Simulation summary

Calculations on Pb_Pt in Cu3Au-type Cu₃Pt (12.5% Pb substitution) with GGA-PBE yield a density of states within about 0.4 eV of the Fermi level of 0.315 states/eV per atom.
Calculations on CoIrGa6 (Pmn21) with GGA-PBEsol yield a density of states within about 0.4 eV of the Fermi level of 0.319 states/eV per atom and an energy of mixing from IrGa3 and CoGa3 in the P42/mnm structure of -5.957 meV/atom.
Calculations on Sr_Rb in tetragonal Au₄In₂Rb (I4/mcm) (on 1 of 4 sublattice sites) with r²SCAN yield a density of states within about 0.4 eV of the Fermi level of 0.331 states/eV per atom.
With GGA-PBEsol, we obtain for WRuO4 (Cmmm) a density of states within about 0.4 eV of the Fermi level of 0.465 states/eV per atom, a shear modulus (Hill average) of 113.2 GPa, a Young's modulus (Hill average) of 299.2 GPa and a Poisson's ratio (Hill average) of 0.322.
With PW91, we obtain for neutral Va_Ta in orthorhombic AsNbPTa (Imm2) (36-atom simulation cell) a density of states within about 0.4 eV of the Fermi level of 0.419 states/eV per atom.
Calculations on MoP (P63/mmc) with LAK yield a density of states within about 0.4 eV of the Fermi level of 0.380 states/eV per atom.
With r²SCAN, we obtain for monoclinic HfIr₂Si₄Ti (Pm) a density of states within about 0.4 eV of the Fermi level of 0.461 states/eV per atom.
Calculations on neutral Va_Hf in hexagonal HfMoPb₂S₄ (P6̄m2) (32-atom simulation cell) with GGA-PBE yield a density of states within about 0.4 eV of the Fermi level of 0.405 states/eV per atom.
Calculations on Zr_Ti (site 1 of 2) in trigonal HfN₄NbTi₂ (P3m1) (on 1 of 8 sublattice sites) with GGA-PBEsol yield a density of states within about 0.4 eV of the Fermi level of 0.390 states/eV per atom.
Calculations on Br_Te in trigonal Hf₂SSe₂Te (P3m1) (25% Br substitution) with DFT-LDA (remark: doubtful) yield a density of states within about 0.4 eV of the Fermi level of 0.212 states/eV per atom.
Calculations on fcc iridium with WC yield a density of states within about 0.4 eV of the Fermi level of 0.917 states/eV per atom.
With GGA-PBE, we obtain for a neutral Si vacancy in Hf5Si3 (P63/mcm) (32-atom cell) a density of states within about 0.4 eV of the Fermi level of 0.605 states/eV per atom.